DFT results

| Crystal | Space group | Case | Theory | Result | experiment |
|---|---|---|---|---|---|
| C3Ge2Si4Sn | P3m1 | neutral vacancy on the C sublattice (site 2 of 3), 30-atom supercell | r2SCAN | average nearest-neighbor outward relaxation at the defect site -0.204 angstrom; largest displacement of a host atom 1.306 angstrom | - |
| ClKO3 | - | (010) film, ca. 11 Å thick | HSE06 | calculated smallest direct gap 6.924 eV | - |
| AlNi2O6Sb | R3 | - | RPBE | calculated largest eigenvalue gap in the neighborhood of the Fermi level 0.941 eV; calculated gap between the highest occupied and lowest unoccupied levels 0.941 eV | - |
| defect chalcopyrite zinc aluminum selenide | - | Ge substitutional on Al (site 2 of 2), with 25% germanium | PBE | calculated largest eigenvalue gap in the neighborhood of the Fermi level 0.758 eV; calculated gap between the highest occupied and lowest unoccupied levels 0.000 eV | undoped ZnAl2Se4 (I-4): band gap 3.5 eV (single crystal, 298 K) |
| AlNbAs2Br2 | Pm | - | HSE06@PBE | calculated smallest direct gap 1.153 eV | - |
| rock-salt lead sulfide (0 0 1) | Fm-3m | 14.6-Å-thick slab | HSE06@PBE | calculated band gap E_g 1.02 eV | bulk PbS (Fm-3m): band gap 0.41 eV (direct) |
| CoNiSi2 | P2_1 | - | PBEsol | density of electronic states g(E) within roughly 0.2 eV on either side of the Fermi level 0.402 states/eV per atom | - |
| Li2NbO6Ta | R3 | - | GW (G₀W₀@PBEsol) | calculated band gap E_g 5.14 eV | - |
| Sb4Se3Te3 (1 1 0) | P-1 | 7.0-Å-thick slab | PBE | electron affinity 4.18 eV | - |
| 4H-silicon carbide | - | In substitutional on Si (site 1 of 2), +1% biaxial strain in the (0001) plane, 1/16 doping | PBEsol | substitution energy E_sub 4.15 eV | - |
| Ti2CoPtSi2 | P21/m | (010) surface, 3.7 Å film | PBEsol | average distance from each atom to its closest neighbor 2.333 angstrom; z_max − z_min of the slab's atomic positions 2.400 angstrom; minimum nearest-neighbour distance 2.200 angstrom | - |
| SrHfO3 | Pnma | - | PBEsol | volume per atom 13.4 Å³ per atom | - |
| C14 Laves phase CaLi2 | P63/mmc | (10-10) surface, 15.9 Å film | r2SCAN | E_vac − E_F 2.87 eV | - |
| niobium carbide (10-10) | P6_3/mmc | 5.4-Å-thick slab | r2SCAN | surface formation energy 2.50 J m-2 | NbC (Fm-3m): mean surface energy 2.35 J/m² |
| Al6Cu | C2/m | - | EAM (force field) | volume per atom 14.9 Å³ per atom | - |
| CdSnSb2 | - | (11-20) film, about 7 Å thick (on the ordered crystal's own axes) | PBE+D3(BJ) | E_vac − E_F 4.73 eV | - |
| HfO6Sr2Zr | I4/m | - | r2SCAN | calculated band gap E_g 4.45 eV | - |
| AlGaS3 | C2/m | neutral vacancy on the S sublattice (next to 3 Al and 1 Ga), 30-atom simulation cell, with respect to the elemental phases | SevenNet-l3i5+D3(BJ) (machine-learned potential) | E_f 2.86 eV | - |
| Ga2N5Sc3 (1 1 0) | I4/mmm | 4.4-Å-thick slab | PET-OMAD-S (machine-learned potential) | surface formation energy 1.07 J m-2 | - |
| hafnium disulfide | C2/m | - | PBE+D3(BJ) | unit-cell parameter a 6.242 angstrom; lattice constant b 3.607 angstrom; lattice parameter c 5.746 angstrom; D_calc 6.228 g/cm³; average distance from each atom to its closest neighbor 2.541 angstrom; S–neighbour distance averaged over the 3 closest atoms 2.541 angstrom | HfS2 (P-3m1): density 6.03 g/cm³ |
| Au7Fe | I4/mmm | - | WC | density of electronic states g(E) within roughly 0.4 eV on either side of the Fermi level 0.681 states/eV per atom; largest local magnetic moment (spin contribution) 3.214 μ_B | - |
| As3Ga5P2 (1 0 0) | Imm2 | 5.9-Å-thick slab | HSE06@PBE | electron affinity 4.64 eV | - |
| NiSeS | P21/c | (001) surface, 8.6 Å film | PBEsol | calculated band gap E_g 0.00 eV | - |
| niobium disulfide | P-3m1 | sheet, 1L | vdW-DF | formation energy -1.16 eV atom⁻¹ | - |